First-principles data

Calculations on the vacancy–Hf complex (V<sub>Ga</sub>–Hf<sub>Ga</sub>) in monoclinic Ga<sub>2</sub>O<sub>3</sub> (Ga sites with 4 O ligands, mean bond length 1.84 Å, and 4 O ligands, mean bond length 1.84 Å, net spin moment 2 μB when the charge is +2 and 1 μB when it is +1) with DD-r2SCAN + one-dimensional multiphonon theory with HSE06 coupling (remark: one charge is never the lowest (negative U); the pair isn't bound at some charges; the carrier changes its orbital on the way; one vibration describes it poorly; from an extrapolated curve; other routes probably dominate; such values missed their lab check badly, and real capture can be far faster) yield a direct multiphonon capture cross-section at 300 K (electron capture at charge +2) of 5.2e-18 cm².

Calculations on F on O's site next to La on Hf's site in HfZrO4 in Pc (an ordered alloy, in its lowest form at each charge) with hybrid DFT (HSE06) (remark: not checked against measurements) yield a lowest principal value of the elastic dipole (positive if it expands the crystal) (charge -2, Fermi level at the valence band top) of 16.5 eV, a middle principal value of the elastic dipole (positive if it expands the crystal) (charge -2, Fermi level at the valence band top) of 25.2 eV and a highest principal value of the elastic dipole (positive if it expands the crystal) (charge -2, Fermi level at the valence band top) of 33.8 eV.

With DFT-PBEsol, we obtain for molybdenum replacing tantalum at the 71-degree mixed (1/2)⟨111⟩ dislocation in Ta in Im-3m (slip vector 1/2⟨111⟩ on (110), line sense along ⟨111⟩, one defect per 8.5 Å of dislocation length) a distance from Mo to its nearest atom (at the core) of 2.66 Å, a Löwdin charge of Mo (at the core) of 0.09 e, a distance of its best site from the core's centre of 3.0 Å and an excess Voronoi volume of its best site in the clean core of -4.0 %.

With HSE06 on r2SCAN geometries, we obtain for an O atom (bonded to 1 Ga and 3 Zn; 3.77 Å from the defect) at an O vacancy holding one H (charge -1; as H on metal; the missing O was bonded to 1 Ga and 3 Zn; nearest metals Ga at 1.7 Å, Zn at 1.9 Å, Zn at 2.1 Å, Zn at 2.3 Å and Ga at 3.5 Å) in amorphous Ga-Zn oxide (Ga:Zn = 1:2) (remark: such values missed their lab check; a learned potential made the glass; metals trap two of the electrons, and in HSE06 such forms are almost never as stable as charge +1) a quadrupole coupling C_Q of ¹⁷O of 2.59 MHz.

With PBEsol ΔSCF on r2SCAN+rVV10 geometries, we obtain for a Hf atom (bonded to 4 F, and to 2 O of the surface) of intact adsorbed HfF4 on am-SiO<sub>2</sub> with a surface F concentration of 4.1 at./nm² (adsorbed at an areal density of 0.69/nm²) (remark: not checked against measurements; one small patch, and a learned potential made the glass; the surface is metastable, as it has a lower form; less sure for a transition metal in a compound) a core-level Hf 4f7/2 binding-energy shift (relative to Hf bonded to 4 F in gaseous HfF4) of -1.38 eV.

Calculations on the dissociation of SiH<sub>3</sub>Cl* into SiH<sub>3</sub>* and Cl* on the Si-terminated (112) surface of tetragonal WSi<sub>2</sub> precovered with 14.5 Si/nm² (periodic surface cell of 1.24 square nanometres) with harmonic transition-state theory on optB88-vdW//rev-vdW-DF2 (remark: the same calculation in rev-vdW-DF2 missed its lab check on clean surfaces' barriers; the surface itself rearranges; the search may have missed a lower arrangement of the layer) yield a log10 of the backward rate constant in s⁻¹ (300 °C, per site at unit coverages) of -7.9.

Calculations on Si-O scission by H<sub>3</sub>PO<sub>4</sub>(aq) in SiF<sub>3</sub>-OSn(OH)<sub>3</sub> (Sn silicate cluster) (3 extra explicit H2O, [etchant] = 1 M, associative pathway) with r2SCAN-D4/SMD//B3LYP-D4 (remark: this method missed its lab check; the change with temperature is unreliable; the metal has fewer neighbors than in many solids, so may react far more easily than its film; the metal may hold too few waters; forms with a further bridge, which can be much lower, were left out) yield a log10 of the Eyring rate per bond in s⁻¹ (80 °C, 1 mol/L of etchant) of 7.1 and a log10 of the Eyring rate per bond in s⁻¹ (160 °C, 1 mol/L of etchant) of 8.1.

With transition-state theory on r2SCAN+rVV10, we obtain for one H2O molecule in borosilicate glass (BSG) with 4 B atoms per 15 Si atoms (Si<sub>30</sub>B<sub>8</sub>O<sub>72</sub> cell) (at one cell's bottleneck, in a ring of 8 Si, 2 B and 10 O atoms, centred 2.24 Å from the nearest atom of the undisturbed glass, closest contact H to O 2.07 Å) (remark: not checked against measurements; the glass is a bond-switching model; uncertain by an order of magnitude or more; a real film may be far more permeable) a log10 of the permeability in mol/(m s Pa) (that cell's, dilute gas, 200 °C) of -13.5, a log10 of the permeability in mol/(m s Pa) (that cell's, dilute gas, 400 °C) of -13.7 and a log10 of the permeability in mol/(m s Pa) (that cell's, dilute gas, 900 °C) of -13.8.